Simulation summary

Task: estimate the r2SCAN+rVV10 result for KAuI3 (P21/c).
Answer: calculated bandgap 0.5 eV

Q: What does HSE give for InS8Zr4 (No. 216)?
A: The calculated bandgap is 0.0 eV.